At the r2SCAN meta-GGA level, Sr$_{3}$WO$_{6}$ (tristrontium tungstate) [#148] shows a formation energy of -3.0 eV/atom. At the r2SCAN meta-GGA level, AsTi$_{2}$Zr [#63] shows an elastic constant (C44) of 78.4 GPa, an elastic constant (C55) of 84.8 GPa and an elastic constant (C66) of 86.5 GPa. According to r2SCAN+SOC, AgF$_{5}$RbY [#15] has a r2SCAN gap with the coupling of 3.29 eV. At the r2SCAN+rVV10 level, Bi$_{2}$SnTe$_{4}$ [#166] shows a mean Bader basin volume (Bi) of 27.6 Å³, a mean Bader basin volume (Sn) of 25.3 Å³ and a mean Bader basin volume (Te) of 39.5 Å³. According to r2SCAN+rVV10, NpHI2 [Cm] has an electrons per atom (filled shells, Np 6d) of 2.1, an electrons per atom (filled shells, Np 5f) of 4.2, a band centre from the valence band top (filled shells, Np 5f) of -0.20 eV, an electrons per atom (filled shells, H 1s) of 1.1, a band centre from the valence band top (filled shells, H 1s) of -3.30 eV and an electrons per atom (filled shells, I 5p) of 5.1. At the r2SCAN meta-GGA level, AuCuZr [#107] shows a volume of 17 Å³/atom. According to r2SCAN meta-GGA, C$_{3}$Fe$_{3}$Sc$_{2}$V$_{4}$ [#15] has a nearest neighbours (V–C) of 1.98 Å, a nearest neighbours (Sc–C) of 2.32 Å and a nearest neighbours (Fe–Fe) of 2.56 Å. At the r2SCAN+U level, Mg$_{2}$MnO$_{6}$Sb [#11] shows a mean Bader charge (Mg) of 1.77 e, a mean Bader charge (Mn) of 1.85 e, a mean Bader charge (Sb) of 3.05 e and a mean Bader charge (O) of -1.41 e.